## ScPt5Sb (P4/mmm), +2.4% uniaxial strain along [100]
DFT-r2SCAN results
density of states within about 0.2 eV of the Fermi level: 0.146 states/eV per atom
energy relative to the unstrained cell: 4.786 meV/atom
uniaxial stress, positive in tension: 3.809 GPa

## HfSn<sub>3</sub>SSe<sub>7</sub> (P3m1)
SevenNet-l3i5+D3(BJ) (machine-learned potential) results
remark: without LO-TO splitting
highest zone-center phonon frequency: 295 cm⁻¹

## Hf<sub>4</sub>ZrN<sub>4</sub> (I4/m), biaxially strained by -1.5% in the (001) plane
DFT-PBEsol results
volume: 12.5 Å³ per atom

## Sr<sub>5</sub>LaN<sub>4</sub> (C2/m), biaxially strained by -0.5% in the (100) plane
DFT-r2SCAN results
remark: doubtful: the average over energy may be far from the value at the Fermi level itself, and can even change the other way
density of states within about 0.2 eV of the Fermi level: 0.293 states/eV per atom

## GaSe<sub>2</sub> (P1), ε_[100] = +1.6%, uniaxial
DFT-HSE06 results
mean electron effective mass: 0.25 electron masses

## Y<sub>3</sub>Co<sub>2</sub>Zn<sub>4</sub> (P-6)
DFT-HSE06 results
formation energy: -0.12 eV per atom

## Cd<sub>2</sub>HgS<sub>2</sub>Te (Cm)
DFT (LDA) results
formation energy: -0.48 eV per atom

## V<sub>4</sub>Cu (Fmmm), at a pressure of 12 GPa
r²SCAN+rVV10 results
volume: 12.0 Å³ per atom

## La<sub>2</sub>PdNiBi<sub>2</sub> (P-6m2)
DFT-PBEsol results
volume: 24.9 Å³ per atom

## Hf<sub>3</sub>Zr<sub>3</sub>PdSb<sub>2</sub> (P-62m), biaxially strained by +4.5% in the (0001) plane
DFT-r2SCAN results
volume: 22.6 Å³ per atom

## Ru7Mo3 (P-6m2), on the lattice of Ru7Co3
SOGGA results
density of states within about 0.2 eV of the Fermi level: 0.805 states/eV per atom

## Zr<sub>3</sub>Ti<sub>3</sub>N (P1), at a pressure of 4.5 GPa
DFT-PBEsol results
density of states within about 0.2 eV of the Fermi level: 1.073 states/eV per atom

## HfMnAu<sub>6</sub> (C2/m), ε_[010] = +1.2%, uniaxial
DFT-r2SCAN results
volume: 17.6 Å³ per atom

## W3Co2Cu3 (P-62m), on the lattice of Ti3Co2Cu3
DFT-PBEsol results
remark: doubtful: the average over energy may be far from the value at the Fermi level itself, and can even change the other way
density of states within about 0.2 eV of the Fermi level: 0.841 states/eV per atom

## PuRh<sub>3</sub> (Pm-3m), biaxially strained by +3.6% in the (111) plane
DFT-r2SCAN results
lowest optical phonon at the zone centre (negative if imaginary): 86.14 cm⁻¹

## Mo2FeTe4 (P-1)
r²SCAN+rVV10 results
remark: doubtful: the gap is so narrow that the bands may be crossed or inverted
calculated band gap: 0.08 eV